Computed values

With DFT (LDA), we obtain for the (110) surface of B2 TiRu [Pm-3m] (6.5 Å film) a work function Φ of 4.5 eV.
With DFT (r2SCAN), we obtain for HgIn₆Te₄ (110) [P1̄] (12.1 Å film) a work function Φ of 4.4 eV.
Calculations on Cu₂BaP₂ (100) [P4/nmm] (8.5 Å film) with hybrid DFT (HSE06) yield a work function Φ of 4.0 eV.
Calculations on the (100) surface of Ca2Ag [I4/mmm] (5.5 Å film) with hybrid DFT (HSE06) yield a work function Φ of 3.2 eV.
Calculations on Al₅Cu₂Co₂Ir (010) [C2/m] (4.0 Å film) with DFT (PBEsol) yield a work function Φ of 4.5 eV.
Calculations on a (110) thin film of CoRuY₂ (about 7 Å thick, with Pt for the outermost Co) with DFT (PBEsol) yield a work function Φ of 3.9 eV.
With DFT (PBEsol), we obtain for Al₃Ga₂Zn₂ (100) [C2/m] (22.8 Å film) a work function Φ of 4.3 eV.
Calculations on the (001) surface of YZr2Ga [Cmcm] (8.3 Å film) with HISS yield a work function Φ of 3.4 eV.
With DFT (PBEsol), we obtain for the (110) surface of Y5Bi4S [I4/m] (6.8 Å film) a work function Φ of 4.0 eV.
Calculations on the (100) surface of EuRh2Ge2 [I4/mmm] (8.2 Å film) with HSEsol yield a work function Φ of 4.1 eV.
With SOGGA, we obtain for a (101̄0) thin film of Pt₂Fe (about 13 Å thick, with Ru for the outermost Fe) a work function Φ of 5.4 eV.
With DFT (PBEsol), we obtain for a sheet of ZrTiSe2Te2 (remark: doubtful) a work function Φ of 5.0 eV.